With transition-state theory on ωB97M(2)//PBE0-D3(BJ) with Lindemann falloff, we obtain for the gas-phase reaction SiH2Cl2 → SiHCl + HCl (remark: the same calculation in ωB97M-V missed its lab check on main-group rates) a log10 of the rate constant in s⁻¹ (300 °C, in 100 Pa of N2) of -14.0. Calculations on atomic S adsorbed on bare α-Al2O3(0001) (coverage 0.73 per nm²) with rev-vdW-DF2//r2SCAN+rVV10 (remark: not checked against measurements) yield an adsorption energy (negative if bound) of -2.04 eV. Calculations on an O vacancy near the interface of HfO2/SiO2 on Si(001) (0.5 Å into the amorphous SiO2 from interface 2, the first interface of SiO2 with HfO2, at a site bonded to 2 Hf + 1 Si) with HSE06 hybrid DFT (remark: one site in one model) yield a net spin moment (charge state +1) of 1 μB, a shortest distance across the vacancy, Si-Hf (charge state +1) of 3.08 Å and a largest Hirshfeld spin of one atom, on Si (charge state +1) of 0.46 μB. With r2SCAN+rVV10, we obtain for the polar Pca2₁ phase of HfO2 with 18.8 cat.% Al and compensating vacancies on 4.69% of O sites (stress-free, one quasi-random Hf26Al6O61 cell, single domain, axis 1 the long one and 3 along the polarization as counted from fluorite) (remark: not checked against measurements; the polar phase is strongly distorted) a piezoelectric constant e33 of -2.22 C/m², a piezoelectric constant e31 of -1.82 C/m², a piezoelectric constant e32 of -0.99 C/m², a piezoelectric constant e15 of -0.17 C/m² and a piezoelectric constant e24 of 0.72 C/m². With HSE06-D3(BJ)//r2SCAN+rVV10, we obtain for the etch reaction ZrF4(s) + Htfac(g) → ZrF3(tfac)(g) + HF(g) (tfac = trifluoroacetylacetonate) of periodic bulk crystal of ZrF4 (space group C2/c) (remark: only r2SCAN+rVV10 has a lab check's verdict) an overall reaction energy per atom removed of 2.16 eV. Calculations on a Ga atom (bonded to 4 O at 1.81 to 1.86 Å) (the 3rd highest in coupling of 3 such) in amorphous InGaZnO4 of low density (5.53 g/cm³) (defect-free, quenched sample 1) with LAK on r2SCAN geometries (remark: such values missed their lab check; a learned potential made the glass) yield a quadrupole coupling C_Q of ⁷¹Ga of 10.1 MHz. Calculations on the 180° domain wall parallel to (21-30) in Al0.833Ga0.167N (wurtzite, P6_3mc) (an IDB* with a kink every 2½ cells, whose step moves those kinks, one random arrangement of 216 sites) with r2SCAN+rVV10 yield a lattice constant a (of a single domain) of 3.115 Å and a lattice constant c (of a single domain) of 5.012 Å. With LC-ωPBE-D3(BJ)/SMD//B3LYP-D4, we obtain for HCl attack on a Ga(OH)2(H2O)-SbH2 cluster representing GaSb with Ga–Sb bond rupture in aqueous medium (3 further explicit waters, etchant at 1 mol/L, its parts already together, a path on which the metal first binds the new group) (remark: this method missed its lab check; the change with temperature is unreliable; the metal has fewer neighbors than in many solids, so may react far more easily than its film; the metal may hold too few waters; ωB97M-V's barriers on metals are below measured ones) a log10 of the Eyring rate per bond in s⁻¹ (80 °C, 1 mol/L of preassociated etchant) of 0.2. With r2SCAN+rVV10, we obtain for the etch step (*Si)SiH2(OH) + HF(g) → *SiH + SiH2F(OH)(g) (HF breaking the last Si-Si back bond) on Si(111):H with one H per top Si (1.15 nm² cell) (remark: not checked against measurements) an adsorption energy before reaction (negative if bound) of -0.43 eV, a reaction energy (from the separated reactants to the separated products) of -1.30 eV, a reaction energy (from the separated reactants to the adsorbed products, before desorption) of -1.48 eV and a desorption energy of the gaseous product of 0.18 eV. Calculations on the formation of P(O)(OH)2(OSiH2NH2) and SiH3(NH2) from SiH2(NH2)(NHSiH3) and H3PO4 in aqueous solution (undissociated molecules at 1 mol/L in pure water, no explicit solvent) with DLPNO-CCSD(T)/CBS//B3LYP-D4 plus ωB97M-V/SMD solvation (remark: checked against only a few measurements) yield a Gibbs energy of reaction at 25 °C of -43.2 kJ/mol. With rev-vdW-DF2, we obtain for the reaction WO2* → WO* + O* on W(110) (remark: this method missed its lab check) an activation barrier from the adsorbed reactant of 0.91 eV and an energy of the transition state relative to the gas-phase reactant of -5.51 eV. With r2SCAN meta-GGA, we obtain for polar orthorhombic (Pca21) Hf0.5Zr0.5O2 with Ba on 3.12% of the cation sites and compensating vacancies on 1.56% of the O sites ((111) film at +2% biaxial strain, one quasi-random Zr16Hf15BaO63 cell, single domain, axis 1 the long one and 3 along the polarization as counted from fluorite) (remark: not checked against measurements) an elastic constant C11 of 248 GPa, an elastic constant C22 of 345 GPa, an elastic constant C33 of 350 GPa, an elastic constant C23 of 103 GPa, an elastic constant C13 of 60 GPa and an elastic constant C12 of 83 GPa.